Simulation summary

## intermetallic SrPd$_{2}$CdAl (space group I$\bar{4}$m2, no. 119)
r²SCAN results
ρ: 6.771 g/cm^3
⟨d$_{NN}$⟩: 2.787 angstrom
mean Cd-site bond distance (CN = 4): 2.647 angstrom

## zirconium titanium iron arsenide Zr$_{2}$Ti$_{2}$Fe$_{2}$As$_{3}$ (space group Imm2, no. 44)
r²SCAN results
ρ: 7.107 g/cm^3
⟨d$_{NN}$⟩: 2.555 angstrom
cell parameter a: 7.177 angstrom
unit-cell edge length b: 11.80 angstrom
c: 6.783 angstrom

## intermetallic Fe$_{7}$Pt$_{3}$PdNi$_{3}$ (space group P4mm, no. 99)
PBEsol results
ρ: 12.10 g/cm^3
⟨d$_{NN}$⟩: 2.543 angstrom
cell parameter a: 2.621 angstrom
c: 25.14 angstrom
mean Pt-site bond distance (CN = 12): 2.644 angstrom

## PTeSe3 (space group P21/m), at 6 GPa
r²SCAN results
ρ: 6.086 g/cm^3
⟨d$_{NN}$⟩: 2.564 angstrom
mean P-site bond distance (CN = 5): 2.445 angstrom

## Au (space group Fm-3m), -1.2% uniaxial strain along [110]
r²SCAN results
ρ: 18.65 g/cm^3
⟨d$_{NN}$⟩: 2.883 angstrom
min. Au–1NN distance: 2.883 angstrom
largest Au–ligand distance in the first coordination shell: 2.929 angstrom
mean transverse strain ε$_{trans}$: 0.516 %
lab value: unstrained Au (Fm-3m): density 19.3 g/cm³ (pure)

## Nb2Fe3Ni4 (space group C2/m)
PBEsol results
ρ: 9.089 g/cm^3
⟨d$_{NN}$⟩: 2.499 angstrom
cell parameter a: 8.270 angstrom
unit-cell edge length b: 3.581 angstrom
c: 7.728 angstrom
angle between the a and c axes of the conventional cell: 110.1 degrees

## sodium thallium gold iodide NaTlAu$_{2}$I$_{4}$ (space group I222, no. 23)
HSE06 results
ρ: 5.877 g/cm^3
⟨d$_{NN}$⟩: 2.796 angstrom
cell parameter a: 7.916 angstrom
unit-cell edge length b: 8.992 angstrom
c: 8.962 angstrom
mean Na-site bond distance (CN = 8): 3.680 angstrom

## Zr2Ta2C3 (space group C2/m)
r²SCAN results
ρ: 10.21 g/cm^3
⟨d$_{NN}$⟩: 2.193 angstrom
cell parameter a: 10.58 angstrom
unit-cell edge length b: 3.191 angstrom
c: 5.648 angstrom
angle between the a and c axes of the conventional cell: 98.09 degrees

## niobium molybdenum sulfide NbMoS$_{4}$ (space group P2/m, no. 10)
r²SCAN+D3(BJ) results
ρ: 4.678 g/cm^3
⟨d$_{NN}$⟩: 2.434 angstrom
cell parameter a: 5.673 angstrom
unit-cell edge length b: 3.281 angstrom
c: 6.355 angstrom
angle between the a and c axes of the conventional cell: 107.9 degrees

## radium strontium lead arsenide RaSr$_{2}$Pb$_{6}$As$_{6}$ (space group P$\bar{3}$1m, no. 162)
r²SCAN results
ρ: 7.236 g/cm^3
⟨d$_{NN}$⟩: 2.963 angstrom
cell parameter a: 9.009 angstrom
c: 6.837 angstrom
mean Pb-site bond distance (CN = 4): 3.032 angstrom

## Y4BiSbS4 (space group P4/mmm)
PBEsol results
ρ: 5.185 g/cm^3
⟨d$_{NN}$⟩: 2.835 angstrom
cell parameter a: 4.398 angstrom
c: 13.48 angstrom
mean Y-site bond distance (CN = 4): 2.631 angstrom

## titanium iron tin oxide Ti$_{5}$FeSn$_{2}$O (space group Cm, no. 8)
r²SCAN results
ρ: 6.441 g/cm^3
⟨d$_{NN}$⟩: 2.262 angstrom
cell parameter a: 9.992 angstrom
unit-cell edge length b: 5.964 angstrom
c: 4.749 angstrom
angle between the a and c axes of the conventional cell: 91.80 degrees

## CsCl-type YbZn
r²SCAN results
ρ: 8.881 g/cm^3

## Cs2CdSbH (space group P21/m)
r²SCAN results
ρ: 4.269 g/cm^3
⟨d$_{NN}$⟩: 2.636 angstrom
cell parameter a: 7.969 angstrom
unit-cell edge length b: 4.806 angstrom
c: 10.77 angstrom
angle between the a and c axes of the conventional cell: 109.1 degrees

## intermetallic La$_{3}$Rh$_{2}$CdGa$_{2}$ (space group Amm2, no. 38)
PBEsol results
ρ: 7.835 g/cm^3
⟨d$_{NN}$⟩: 2.794 angstrom
cell parameter a: 4.056 angstrom
unit-cell edge length b: 13.06 angstrom
c: 6.997 angstrom
mean Cd-site bond distance (CN = 10): 3.234 angstrom

## strontium copper germanide SrCuGe$_{3}$ (space group I4mm, no. 107)
PBEsol results
ρ: 6.287 g/cm^3
⟨d$_{NN}$⟩: 2.610 angstrom
cell parameter a: 4.428 angstrom
c: 9.942 angstrom
mean Cu-site bond distance (CN = 5): 2.456 angstrom

## KAt (space group P63/mmc)
HSE06 results
ρ: 3.392 g/cm^3
⟨d$_{NN}$⟩: 3.595 angstrom
cell parameter a: 6.227 angstrom
c: 7.262 angstrom
shortest distance between potassium and a neighbouring atom: 3.595 angstrom

## Sn2PtTe6 (space group P-3m1)
r²SCAN+rVV10 results
ρ: 7.436 g/cm^3
⟨d$_{NN}$⟩: 2.876 angstrom
cell parameter a: 4.117 angstrom
mean Te-site bond distance (CN = 3): 2.879 angstrom

## Pb2Ti2O5 (space group Pmmm)
r²SCAN results
ρ: 8.046 g/cm^3
⟨d$_{NN}$⟩: 2.135 angstrom
cell parameter a: 3.941 angstrom
unit-cell edge length b: 3.952 angstrom
c: 7.819 angstrom
mean Pb-site bond distance (CN = 10): 2.784 angstrom

## Br$_{4}$Cs$_{2}$I$_{2}$Nb (space group I4/mmm, no. 139)
r²SCAN results
ρ: 4.451 g/cm^3
⟨d$_{NN}$⟩: 2.934 angstrom
cell parameter a: 7.941 angstrom
c: 11.03 angstrom
mean Cs-site bond distance (CN = 12): 3.952 angstrom

## Mg2Al6N (space group Fm-3m)
PBEsol results
ρ: 2.594 g/cm^3
⟨d$_{NN}$⟩: 2.292 angstrom
cell parameter a: 8.315 angstrom
mean distance between the Al site and its first-shell neighbors: 2.106 angstrom

## CuMgSTe (space group P4/mmm, no. 123)
PBEsol results
ρ: 5.302 g/cm^3
⟨d$_{NN}$⟩: 2.615 angstrom
cell parameter a: 3.699 angstrom
c: 5.666 angstrom
mean Cu-site bond distance (CN = 6): 2.688 angstrom

## Fe5Ni4Si3 (space group Imm2), Imm2 order with 83% unlike pairs
PBEsol results
ρ: 7.910 g/cm^3
⟨d$_{NN}$⟩: 2.377 angstrom
cell parameter a: 3.894 angstrom
unit-cell edge length b: 11.68 angstrom
c: 5.523 angstrom

## magnesium molybdenum oxide MgMo$_{2}$O$_{4}$ (space group Imma, no. 74)
PBEsol results
ρ: 6.037 g/cm^3
⟨d$_{NN}$⟩: 1.942 angstrom
cell parameter a: 6.008 angstrom
unit-cell edge length b: 6.010 angstrom
c: 8.538 angstrom
mean Mg-site bond distance (CN = 4): 1.877 angstrom